GeSe (germanium(II) selenide) in #194, ε_biax = +2.4% in the (10-10) plane, all other strains zero by MACE-MPA-0 (machine-learned potential) => energy relative to the unstrained structure 11.83 meV atom⁻¹, half-trace of the in-plane stress tensor (compression negative) 3.207 GPa
Au2Ag6Bi in Immm, +0.75% shear strain between [100] and [001] by PET-MAD-S 1.6 (machine-learned potential) => energy relative to the unstrained structure 0.087 meV atom⁻¹, shear component of the stress tensor 0.197 GPa
B6PBi3Sb2 in #156, +2.4% strain along the [1-100] axis, no transverse cell relaxation by r²SCAN => energy relative to the unstrained structure 6.100 meV atom⁻¹, uniaxial stress (tension positive) 4.501 GPa
BaCaTi2O6 in Pmm2, +2.4% biaxial strain in the (100) plane by rigid-ion Morse (force field) (remark: doubtful) => energy relative to the unstrained structure 10.22 meV atom⁻¹, half-trace of the in-plane stress tensor (compression negative) 5.439 GPa
SrZnBiF in #129, ε_biax = +1.5% in the (001) plane, all other strains zero by N12 => energy relative to the unstrained structure 2.786 meV atom⁻¹, half-trace of the in-plane stress tensor (compression negative) 1.603 GPa
Zn8AlGa in #12, ε_biax = -1.5% in the (001) plane, all other strains zero by PBEsol (remark: doubtful) => energy relative to the unstrained structure 4.265 meV atom⁻¹
Co2Pt2Ni3 in R-3m, -3.6% uniaxial strain along [1-100] by PET-OMat-S (machine-learned potential) => energy relative to the unstrained structure 15.04 meV atom⁻¹, uniaxial stress (tension positive) -10.67 GPa
NaScS2 in #166, ε_[11-20] = -3%, uniaxial by optPBE-vdW => energy relative to the unstrained structure 6.489 meV atom⁻¹, uniaxial stress (tension positive) -3.315 GPa
Ag4Ge2S4TeSe in #8, biaxially strained by -2% in the (001) plane by PET-MAD-S 1.6 (machine-learned potential) => energy relative to the unstrained structure 4.184 meV atom⁻¹, half-trace of the in-plane stress tensor (compression negative) -1.289 GPa
W4S3Se5 in Pm, +1.6% biaxial strain in the (001) plane, other dimensions held by PET-MAD-S 1.6+D3(BJ) (machine-learned potential) => energy relative to the unstrained structure 8.278 meV atom⁻¹, half-trace of the in-plane stress tensor (compression negative) 4.094 GPa
Sn3Si3N8 in C2, +1% uniaxial strain along [001] by r²SCAN => energy relative to the unstrained structure 0.555 meV atom⁻¹, uniaxial stress (tension positive) 1.585 GPa
TiTaPt2AlCu3 in #25, ε_biax = -3% in the (001) plane, all other strains zero by MACE-MPA-0 (machine-learned potential) => energy relative to the unstrained structure 34.62 meV atom⁻¹, half-trace of the in-plane stress tensor (compression negative) -13.80 GPa
HfTiS2Se2 in #164, biaxially strained by +1% in the (0001) plane by r²SCAN+D3(BJ) => energy relative to the unstrained structure 1.829 meV atom⁻¹, half-trace of the in-plane stress tensor (compression negative) 1.499 GPa
Mg3Nb2O8 in C2/m, -3% uniaxial strain along [100], other dimensions held by MACE-MPA-0+D3(BJ) (machine-learned potential) => energy relative to the unstrained structure 7.198 meV atom⁻¹, uniaxial stress (tension positive) -6.410 GPa
Ba2LaNbO6 in C2/m, +1.5% shear strain between [010] and [100] by PET-OMat-S (machine-learned potential) => energy relative to the unstrained structure 0.348 meV atom⁻¹, shear component of the stress tensor 0.454 GPa
RbPbBi in P63mc, +3% biaxial strain in the (11-20) plane, other dimensions held by N12 => energy relative to the unstrained structure 7.585 meV atom⁻¹, half-trace of the in-plane stress tensor (compression negative) 0.908 GPa
Pt9AuSn2 in #123, biaxially strained by +1% in the (001) plane by PET-OMat-S (machine-learned potential) => energy relative to the unstrained structure 1.274 meV atom⁻¹, half-trace of the in-plane stress tensor (compression negative) 1.193 GPa
SnO2 (tin(IV) oxide) in #227, ε_[110] = -2.4%, uniaxial by PBEsol => energy relative to the unstrained structure 4.098 meV atom⁻¹, uniaxial stress (tension positive) -3.552 GPa
orthorhombic CaZrO3 in Pnma, +0.8% uniaxial strain along [010] by rigid-ion Morse (force field) => energy relative to the unstrained structure 0.803 meV atom⁻¹, uniaxial stress (tension positive) 2.469 GPa
YAuOS in #67, biaxially strained by -1% in the (001) plane by PBEsol => energy relative to the unstrained structure 2.022 meV atom⁻¹, half-trace of the in-plane stress tensor (compression negative) -1.819 GPa
Ag2Zn5Al in #55, ε_biax = +3% in the (010) plane, all other strains zero by PBEsol (remark: doubtful) => energy relative to the unstrained structure 14.21 meV atom⁻¹
Sc4Pt3Zn in #123, biaxially strained by +1.6% in the (001) plane by r²SCAN (remark: doubtful) => energy relative to the unstrained structure 5.759 meV atom⁻¹
Co5Al in P-62m, -2% biaxial strain in the (0001) plane by PET-OMat-S (machine-learned potential) => energy relative to the unstrained structure 11.09 meV atom⁻¹, half-trace of the in-plane stress tensor (compression negative) -8.152 GPa
polar orthorhombic hafnium dioxide in #29, ε_[001] = -1.5%, uniaxial by PET-OMat-S+D3(BJ) (machine-learned potential) => energy relative to the unstrained structure 2.627 meV atom⁻¹, uniaxial stress (tension positive) -5.037 GPa